formula & case & functional & remark & result \\
\hline
amorphous Ga-Zn mixed oxide with a molar Ga-to-Zn ratio of 1:1 & Zn atom (bonded to 4 O; 2.90 Å from the defect) at an O vacancy holding two H (charge +2; as one H on metal and a hydroxyl; the missing O was bonded to 2 Ga and 1 Zn; nearest metals Ga at 1.5 Å, Zn at 2.4 Å, Ga at 2.5 Å, Zn at 3.1 Å and Zn at 3.3 Å) & LAK on r2SCAN geometries & such values missed their lab check; a learned potential made the glass & quadrupole coupling C_Q of ⁶⁷Zn 21.3 MHz \\
amorphous Ga-Zn mixed oxide with a molar Ga-to-Zn ratio of 1:5 & Zn atom (bonded to 4 O; 3.31 Å from the defect) at an O vacancy (charge +2; the missing O was bonded to 1 Ga and 2 Zn; nearest metals Zn at 2.2 Å, Zn at 2.3 Å, Ga at 2.7 Å, Ga at 3.1 Å and Zn at 3.3 Å) & LAK on r2SCAN geometries & such values missed their lab check; a learned potential made the glass; includes a lasting rearrangement of the glass & quadrupole coupling C_Q of ⁶⁷Zn 47.7 MHz \\
amorphous In-Zn oxide (In:Zn = 1:5) & Zn atom (bonded to 3 O at 1.86 to 1.94 Å), defect-free, quenched sample 6 & r²SCAN & such values missed their lab check; a learned potential made the glass & quadrupole coupling C_Q of ⁶⁷Zn 50.7 MHz; field-gradient asymmetry η 0.55 \\
a-In–Ga–Zn–O with cation ratio In:Ga:Zn = 2:1:3 & Zn atom (bonded to 4 O at 1.90 to 2.06 Å) (the higher in coupling of 2 such), quenched, defect-free, sample ID 5 & r²SCAN & such values missed their lab check; a learned potential made the glass & quadrupole coupling C_Q of ⁶⁷Zn 30.4 MHz; field-gradient asymmetry η 0.80 \\